Calculated properties

Compound & Symmetry & System & Theory & Remark & Result \\
\hline
P replacing In near the interface of Al$_{2}$O$_{3}$ on In-terminated InP(001) & - & 0.9 Å into the InP from interface 1, the upper cation-terminated (001) face of InP against Al2O3, at a site bonded to 3 O + 2 P & HSE06 & one site in one model; this method missed its lab check & A$_{iso}$(P-31) at the site of maximum spin density, q = -1 334.1 MHz \\
GaN & - & N-N pair ($\mathrm{N_{i}}$–$\mathrm{N_{i}}$), charge +1, spin 1/2, about C1 symmetry, nucleus: Ga with 4 N at 1.93 to 1.95 Å, 2.85 Å from the atom with the most spin & PBEsol on HSE06 geometries & the isotropic part lacks core polarization & gallium-69 contact hyperfine constant 110 MHz; Ga-69 dipolar hyperfine constant A$_{dip}$ (A∥ = A$_{iso}$ + 2A_dip) 7.16 MHz \\
gaseous W(iPr)F5 & - & name: pentafluoro(isopropyl)tungsten & B2GP-PLYP-D3(BJ)//ωB97X-D3(BJ) & not checked against measurements; DFT may falsely share the charge between the ion's pieces & adiabatic ionization energy (cation is a weakly bound complex of fragments) 8.79 eV \\
MoS$_{2}$ (2H polytype, P63/mmc) containing 3.7×10²⁰ Ta atoms per cm³ on 2% of its Mo lattice sites & - & bulk layered crystal, periodic array of neutral dopants, at the undoped r2SCAN+rVV10 lattice, no spin-orbit coupling & TASK on r2SCAN+rVV10 geometries & the same calculation in HSE06 missed its lab check & optical effective mass of the undoped host at the same hole concentration in the rigid-band approximation 0.752 mₑ; unscreened free-carrier plasma energy from rigid emptying of the undoped host's valence bands to the same hole concentration 0.823 eV \\
near-interfacial V_O in an amorphous Al$_{2}$O$_{3}$/In$_{3}$GaZn$_{2}$O$_{8}$ bilayer, both layers amorphous & - & 1.7 Å into the amorphous In3GaZn2O8 from interface 2, total charge +2, reaction: H in the O vacancy + H on a nearby anion → the vacancy + H2 & HSE06 & one path at one site in one model; may include a change elsewhere in the stack; not checked against measurements & activation barrier in the forward direction 1.41 eV \\
reaction Ir(acac)3* → Ir(CH3C(O)CC(CH3)O)(acac)2* + H* on Ir(111) precovered with 1.9 acac per nm² & - & 1.61 nm² cell, acac: acetylacetonate & harmonic transition-state theory on optB88-vdW//rev-vdW-DF2 & the same calculation in rev-vdW-DF2 missed its lab check on clean surfaces' barriers; the barrier may be too high, as the path starts above the reactants' lowest state; may be too fast, as any rise to the separated fragments isn't counted & log10 k$_{f}$(200 °C) in s⁻¹ -1.0; log10 k$_{f}$(300 °C) in s⁻¹ 0.9; log10 k$_{f}$(400 °C) in s⁻¹ 2.2 \\
amorphous indium gallium oxide with an atomic In:Ga ratio of 3:1 & - & O atom (neighbours In at 2.12 Å (which has 5 O), In at 2.14 Å (5 O), In at 2.16 Å (6 O), In at 2.34 Å (7 O)), defect-free, quenched sample 1, 1 eV broadening, energy scale calibrated to ZnO's measured peak & LAK with a full core hole on r2SCAN geometries & such values missed their lab check; a learned potential made the glass & onset energy of the oxygen K-edge NEXAFS spectrum at the 0.25 Mb level 531.51 eV; centroid energy of the O K-edge absorption spectrum between 528 and 548 eV 538.44 eV; oxygen K-edge absorption peak energy (1st of 4 peaks) 533.6 eV; O K-edge absorption peak energy (2nd of 4 peaks) 536.7 eV; photon energy at the 3rd of 4 O K-edge absorption maxima 539.3 eV; O K-edge XAS peak position (4th of 4 peaks) 547.2 eV \\
amorphous oxide with a metal composition of In:Ga:Zn = 1:3:6 & - & O atom (bonded to 1 In, 1 Ga and 2 Zn; 3.08 Å from the defect) at interstitial H (charge -1; as a hydroxyl; nearest metals Zn at 2.4 Å, Zn at 2.7 Å, In at 2.7 Å, In at 2.7 Å and In at 2.8 Å) & r²SCAN & not checked against measurements; a learned potential made the glass; metals trap two of the electrons, and in HSE06 such forms are almost never as stable as charge +1; includes a lasting rearrangement of the glass; without the cell's charged background, about 0.2 eV higher per unit of positive charge; with the core hole its sign may differ & initial-state O 1s core-level shift (CLS) from the mean O binding energy in the defect-free film -0.58 eV; defect-induced initial-state shift in the O 1s binding energy of the same atom -0.21 eV \\
SiCl$_{2}$I$_{2}$ on Si-terminated hexagonal MoSi$_{2}$(10-11) & - & - & detailed balance with unit sticking on rev-vdW-DF2 & this method missed its lab check on binding energies & common logarithm of the desorption rate coefficient k$_{des}$ in s⁻¹ at 200 °C 11.1; common logarithm of the desorption rate coefficient k$_{des}$ in s⁻¹ at 300 °C 12.1; common logarithm of the desorption rate coefficient k$_{des}$ in s⁻¹ at 400 °C 12.7 \\
Lu-substituted GaN in the zinc blende structure, with a Lu cation site fraction of 41.7% & - & stress-free, one quasi-random Ga28Lu20N48 cell & HSE06 on r2SCAN+rVV10 geometries & not checked against measurements & valence band offset relative to the wurtzite phase (anion-aligned) 0.01 eV; conduction band minimum relative to that of the wurtzite phase, anion-aligned -0.13 eV \\
amorphous indium gallium oxide with an atomic In:Ga ratio of 2:1 & - & In atom (neighbours O at 2.17, 2.23, 2.23, 2.25 and 2.29 Å; H at 1.86 Å; nearest metal In at 3.19 Å; 1.86 Å from the defect) at an O vacancy holding two H (charge 0; as two H on metals; the missing O was bonded to 4 In; nearest metals In at 2.1 Å, In at 2.2 Å, In at 2.6 Å, In at 2.6 Å and In at 3.5 Å) & LAK ΔSCF on r2SCAN geometries & not checked against measurements; a learned potential made the glass & ΔE$_{B}$(In 3d) with respect to the pristine-film In average 0.21 eV \\
amorphous Y$_{2}$Si$_{2}$O$_{7}$ network & - & reaction Si-O + H2O → Si-OH + H-O of one molecule with one Si-O bond, at one 1.64 Å bond picked as typical, with the attacked Si bonded to 4 O, and the leaving O to 1 Si and 2 Y at angles of 97° and 124° to the bond, at the transition state & r2SCAN+rVV10 & a learned potential made the glass; other bonds change too; the highest of 2 saddles; a higher saddle may lie on the way & Bader charge on Si at the site of attack 3.20 e; Bader charge on the leaving O atom -1.51 e; Bader charge of the molecule-derived O -1.37 e; AIM charge on the hydrogen atom being transferred 0.69 e \\
amorphous Al$_{2}$O$_{3}$ surface bearing 7.2 OH groups per nm² & - & reaction [C6H13S]* + MoCl5 → Cl* + [C6H13S]MoCl4 at a full inhibitor layer of hexanethiol (bound by HexSH + OH* → C6H13S* + H2O; 4.5 per nm²), less one molecule per cell,, 1.11 nm² cell, gas at 10 Pa & transition-state theory on HSE06-D3(BJ)//r2SCAN+rVV10 & not checked against measurements; a higher saddle may lie on the way; from a constrained structure, not a true saddle; one patch of a glass that a learned potential made; the products lie above the transition state; the slab has a lower form; the top may be a constrained point on the way into the layer; with estimated vibrations & Arrhenius activation energy E$_{a}$ with the adsorbed state as initial state, T = 400 °C 0.10 eV; log10[k(400 °C)/s⁻¹] for the adsorbed precursor state reacting 9.6; log10 of the reaction probability per impingement at T = 400 °C -1.3 \\
fluorinated monoclinic ZrO2(-111), with 18.0 F per nm² & - & reaction Zr* + F* + HCOOH(g) → Zr(HCOO)* + HF(g) at a top Zr atom (originally bonded to already come out onto the surface, 6.4 Å from its site, and has 6 F), in a rebuilt form of the surface, 1.33 nm² cell & HSE06-D3(BJ)//r2SCAN+rVV10 & not checked against measurements; includes a rearrangement of the surface; the surface has many rebuilt forms, and lower ones may exist; the surface is metastable, as it has a lower form & energy of reaction for ligand uptake -0.34 eV \\
Si(100)-(2×1), with one OH and one H on each dimer, and every OH on the same side of the row & - & reaction BuSH → SBu* + H* (by S-H scission, opening one of the surface's Si-Si bonds; BuSH = butanethiol), 1.18 nm² cell & rev-vdW-DF2//r2SCAN+rVV10 & r2SCAN+rVV10 missed its lab check on barriers & activation energy E$_{a}$ referenced to the adsorbed state 1.51 eV; TS energy relative to separated reactants 0.86 eV \\
Ni(CH$_{2}$CHCH$_{2}$) on Ni-terminated δ-Ni$_{2}$Si(100), axes b < a < c & - & - & rev-vdW-DF2 & - & net Bader charge of the adsorbate -0.31 e; ΔWF on adsorption, 1.05 nm² per adsorbate -0.57 eV; harmonic ν$_{max}$ of the adsorbate 3106 cm⁻¹ \\
gaseous AsH2(NCO) & - & name: (isocyanato)arsine & binary-encounter-Bethe (BEB) theory on Hartree-Fock orbitals with an ωB97M-V threshold & not checked against measurements & electron-impact TICS at 12 eV 0.307 Å²; electron-impact TICS at 15 eV 1.06 Å²; electron-impact TICS at 20 eV 2.68 Å²; electron-impact TICS at 30 eV 5.35 Å²; electron-impact TICS at 50 eV 7.63 Å²; electron-impact TICS at 70 eV 8.21 Å² \\
Ge–O bond cleavage in Ge(OH)$_{2}$F-OGe(OH)$_{3}$ (a cluster model of GeO$_{2}$) by HF in aqueous solution & - & 3 further explicit waters, etchant at 1 mol/L, associative path & ωB97M-V/SMD//B3LYP-D4 & this method missed its lab check & E$_{el}$(product complex) − E$_{el}$(separated reactants) -75.1 kJ/mol \\
Si$_{3}$N$_{4}$ on the polar planes of GaN & - & N atom (bonded to 2 Si at 1.73 to 1.75 Å and 1 Ga at 1.94 Å; 3.1 Å from the defect's centre; 1.2 Å into the amorphous Si3N4 from the interface at the Ga face (0001) of GaN) at an N vacancy (charge -1; 1.4 Å into the GaN from the interface at the Ga face (0001) of GaN) in a stack & PBEsol ΔSCF on HSE06 geometries & atoms' shifts narrowly missed their lab check; one small model of the interface; includes this model's interface dipole & N 1s binding energy shift referenced to the average in the interior of defect-free GaN -0.80 eV; N 1s initial-state shift with respect to the average binding energy in the interior of the GaN without the defect -1.13 eV; ΔE$_{B}$(N 1s), final-state component, referred to the average line inside the GaN in the defect-free structure 0.33 eV \\
gas-phase negative ion formation via e⁻ + VOBr → VBr⁻ + O & - & - & ωB97M-V//ωB97X-D3(BJ) & not checked against measurements; unsure, as CCSD(T) disagrees; a ground state's spin is unsure & thermodynamic threshold energy at 0 K 5.08 eV \\
clean W(110) surface & - & reaction [C4H10O3P]H* + Hf(OtBu)4 → [C4H10O3P]Hf(OtBu)3* + tBuOH (Hf(OtBu)4 = tetrakis(tert-butoxo)hafnium) at a full inhibitor layer of butylphosphonic acid (bound by BuPO3H2 → PC4H10O3* + ½ H2; 5.4 per nm²), less one molecule per cell,, 1.48 nm² cell, gas at 10 Pa & transition-state theory on r2SCAN+rVV10 & not checked against measurements; a higher saddle may lie on the way; an inhibitor lifts off the surface, over an unknown barrier; an unconfirmed saddle; the reference layer relaxed to a lower form; with estimated vibrations & Arrhenius activation energy E$_{a}$ with the adsorbed state as initial state, T = 250 °C 1.13 eV; log10(ν / s⁻¹) of the reaction out of the adsorbed state at 250 °C 9.7; log10[k(250 °C)/s⁻¹] for the adsorbed precursor state reacting -1.2; log10 of the reaction probability per impingement at T = 250 °C -14.8 \\
thermal ALD of TiSi2 on Si-terminated C54-TiSi2(111) from Ti(N(CH3)2)2Cl2, then SiH2Cl2 & - & doses: 10 Pa for 2 s then 100 Pa for 10 s, with 5 s purges & a mean-field microkinetic model on optB88-vdW//rev-vdW-DF2 (worse than guessing on published processes) & this model missed its lab check; growth from the precursor alone may be false; the model has no sink for the precursor's carbon, so any that stays limits growth; some by-products' volatility is assumed; saturation is unsure, as dense layers rebuild the surface; no growth of TiSi2, with solid C favoured; that may be false, as this functional puts deposition too far uphill; the precursor alone deposits more if its residues can form a compound & net Si atom uptake per ALD cycle at 300 °C 0.074 atoms/nm²; net Ti atom uptake per ALD cycle at 300 °C 0.037 atoms/nm²; net Si atom uptake per ALD cycle at 400 °C 0.14 atoms/nm²; net Ti atom uptake per ALD cycle at 400 °C 0.069 atoms/nm² \\
Mo substituting for Al at the Σ3 (111)[1-10] symmetric tilt grain boundary in RuAl with the CsCl structure & - & substituting on the most open Al site, one solute atom per 0.62 nm² & r²SCAN & not checked against measurements & energy change on moving the solute from a substitutional site in bulk RuAl to the segregation site 0.64 eV \\
alpha-quartz SiO$_{2}$ & P3$_{2}$21, trigonal & O self-interstitial, charge +1, spin 1/2, about C1 symmetry, nucleus: Si with 4 O at 1.60 to 1.63 Å, 4.03 Å from the atom with the most spin & HSE06 & the isotropic part lacks core polarization & ²⁹Si principal hyperfine coupling constant (smallest in magnitude) 0.34 MHz; intermediate-magnitude principal value of the ²⁹Si hyperfine tensor 0.90 MHz; largest-magnitude principal value of the ²⁹Si hyperfine tensor 0.96 MHz \\
gaseous Mo(NtBu)(NMe2) & - & name: (tert-butylimido)(dimethylamido)molybdenum & PBE0-D3(BJ)//ωB97X-D3(BJ) & the doublet is spin-contaminated, so the true gap may differ much & E$_{elec}$(S = 1/2) − E$_{elec}$(S = 3/2) 0.62 eV \\
bare Mo(110) surface & - & ordered monolayer of the carboxylic acid C11H5F17O2 (R-COOH → RCOO* + ½ H2, R = 1H,1H,2H,2H-perfluorodecyl) & BEEF-vdW on rev-vdW-DF2 geometries & not checked against measurements; a small difference, which magnifies errors; at one density or more, a carboxylate has bent over, and binds through its carbon too & reaction energy ΔE$_{r}$ per molecule inserted into the monolayer (from 2.38 to 2.86 molecules/nm², negative if downhill) -2.0 eV; reaction energy ΔE$_{r}$ per molecule inserted into the monolayer (from 2.86 to 3.58 molecules/nm², negative if downhill) -2.9 eV \\
the gas-phase dissociative ionization e⁻ + C2F5CH2OH → CF3CF2CH2 + OH⁺ + 2 e⁻ & - & parent molecule: 2,2,3,3,3-pentafluoro-1-propanol & ωB97M-V//ωB97X-D3(BJ) & - & thermodynamic threshold energy at 0 K 16.97 eV \\
interstitial molecular N$_{2}$ in amorphous indium zinc oxide (In:Zn = 1:3) & - & at a site beside a void where it rests at charge 0 as an N2 molecule, with N bonded to no metal, and N bonded to no metal, Fermi level at the conduction band minimum, against N2 gas & HISS & a learned potential made the glass; not checked against measurements; without dispersion; one site in one model & energy of formation for charge state 0 1.59 eV \\
coincidence interface of Mo(110) with Ru(0001) & - & matched at 15:16 surface cells, rotated by 24.7°, Ru strained by 3% and 0.9% & RPBE & the same calculation in r2SCAN missed its lab check; an idealized interface & work of adhesion per unit area 4.21 J m⁻² \\
neutral Sr atom interacting with a neutral Tl atom in vacuum & - & lowest electronic state found, head-on collision, by centre-of-mass energy & scalar-relativistic Hartree-Fock & not checked against measurements & distance of closest approach r$_{0}$ at E = 300 eV 0.983 Å; distance of closest approach r$_{0}$ at E = 1000 eV 0.730 Å; distance of closest approach r$_{0}$ at E = 3000 eV 0.529 Å \\
Co adatom on Co(0001), ε$_{biax}$ = −3% & - & - & r2SCAN+rVV10 & not checked against measurements & hopping barrier along the easiest diffusion direction 0.048 eV \\
bilayer PtSe$_{2}$ (antiparallel, AbC AcB stacking) & - & at +2% biaxial strain, sites lettered from the bottom, anions in capitals & rev-vdW-DF2 & not checked against measurements; sensitive to the choice of valence shells & interlayer gap Δz between the interfacial atomic planes 2.739 Å \\